Computed values

CuAl2-type Ta<sub>2</sub>Ni
functional: AM05+SOC
DOS within ~0.4 eV of E<sub>F</sub>: 0.920 states/eV per atom

FeCoSi(010) surface (Pnma, No. 62), 7.4 Å film
functional: vdW-DF2
DOS within ~0.2 eV of E<sub>F</sub>: 0.916 states/eV per atom
electron spin polarization in an energy window around E<sub>F</sub>: -26.79 %
maximum site-projected spin moment: 2.275 μ_B

Ca<sub>4</sub>Ag<sub>2</sub>AuBi (R-3m, No. 166)
functional: hybrid DFT (HSE06)
compression modulus: 38 GPa

RbGeVCl<sub>6</sub> (P312, No. 149)
functional: hybrid DFT (HSE06)
calculated bandgap: 1.82 eV

YNiIn (P-62m)
functional: optPBE-vdW
remark: doubtful: it includes the strain energy of another functional's geometry
ΔH<sub>f</sub>: -0.53 eV atom⁻¹

Li4CuNCl2 (Immm), (100) surface, 9.0 Å film
functional: DFT (PBEsol)
WF: 3.27 eV

FeZrF<sub>6</sub> (Fm-3m, No. 225), neutral point defect V<sub>F</sub>, 32-atom cell
functional: r²SCAN+rVV10
remark: doubtful: the run may have ended in a false, metastable or unconverged electronic or spin state
DOS within ~0.4 eV of E<sub>F</sub>: 0.175 states/eV per atom
electron spin polarization in an energy window around E<sub>F</sub>: -99.94 %

YScInN<sub>3</sub> (P4/nmm, No. 129), neutral point defect V<sub>N</sub> (next to 1 In and 5 Y), 48-atom cell
functional: hybrid DFT (HSE06)
calculated energy of the lowest unoccupied state relative to the highest occupied state: 0.000 eV